{"compound": "MgZn4Se5", "space_group": "P3m1", "method": "the Wannier-Mott model (on r²SCAN's masses and permittivity)", "remark": "by the Wannier-Mott model", "computed exciton binding energy included in the optical gap [eV]": 0.04}
{"compound": "Ge5Te6", "space_group": "R-3m, rhombohedral", "method": "HSE06 with spin-orbit coupling", "signed inversion gap at the HSE06 level (positive if normal, negative if inverted) [eV]": -0.66, "Eg (HSE06+SOC) [eV]": 0.00, "HSE06 topological band gap [eV]": 0.00}
{"compound": "Ge3P4", "space_group": "P-43m, cubic", "method": "Boltzmann equation in r²SCAN", "off-diagonal share of the lattice thermal conductivity at 300 K from r2SCAN Boltzmann transport [%]": 0.46, "lattice thermal conductivity anisotropy ratio κ_max/κ_min at 300 K (BTE, r2SCAN)": 1.00, "smallest principal value of the lattice thermal conductivity tensor at 300 K from the Boltzmann transport equation with r²SCAN [W/m·K]": 24.62, "r2SCAN Boltzmann-equation mean phonon linewidth relative to frequency at 300 K [%]": 0.28, "average lattice thermal conductivity at 300 K (r2SCAN) [W/m·K]": 24.62}
{"compound": "chalcopyrite MgSiP2", "space_group": "I-42d", "method": "r²SCANh", "computed Eg^dir [eV]": 2.08, "theoretical density [g/cm3]": 2.29, "energy above the lowest-energy combination of other phases [meV atom⁻¹]": -78, "observed": "band gap = 2.03 eV (chalcopyrite), density = 2.296 g/cm³ (chalcopyrite, X-ray)"}
{"compound": "BiScSe2(01-15) slab", "space_group": "R-3m, rhombohedral", "method": "r²SCAN+rVV10", "remark": "perhaps lowered by a distortion", "E_surf [J/m^2]": 0.44}
{"compound": "Mg3MnTe4", "space_group": "P-3m1, trigonal", "method": "r²SCAN", "shear elastic modulus [GPa]": 24, "Young's modulus [GPa]": 61}
{"compound": "calcium lanthanum sulfide (CaLa2S4)", "space_group": "I-42d, tetragonal", "method": "DD-RSH-CAM with spin-orbit coupling", "computed band gap [eV]": 3.25, "observed": "CaLa2S4 (Th3P4 type, I-43d): band gap = 2.7 eV (powder)"}
{"compound": "MgCdSe2", "space_group": "P-4m2", "system": "temperature: 300", "method": "HSE", "phonon thermal conductivity along c at 300 K from Boltzmann transport calculations with the HSE06 hybrid functional [W/m·K]": 7.23}